Computed values

We ran EAM (force field) on Ta$_{8}$Co$_{3}$NiAl$_{12}$ (No. 166) (remark: doubtful: it relaxed to a cell whose proportions differ from the given one's by over 8%) and found that its Debye temperature (elastic) is 272.8 K.

When the neutral V$_\text{Al}$ defect in LaPt$_{3}$Al$_{2}$ (No. 191) (36-atom cell, μ$_{i}$ = μ$_{i}$(pure element)) is calculated with r2SCAN+SOC (remark: doubtful: it includes the strain energy of another functional's geometry), the formation enthalpy is 1.99 eV.

We ran DFT-PBEsol on the (110) face of LaUAs$_{2}$ (No. 123) (5.9-Å-thick slab) and found that its mean nearest-neighbor separation is 2.877 angstrom, its slab thickness d between the centres of the outermost atoms is 3.221 angstrom and its closest atom–atom distance is 2.808 angstrom.

We ran DFT-r2SCAN on the neutral V$_\text{Pt}$ defect (site 4 of 4) in Sc$_{2}$Pt$_{9}$Zn (No. 123) (24-atom cell, μ$_{i}$ = μ$_{i}$(pure element)) and found that its formation enthalpy is 1.49 eV.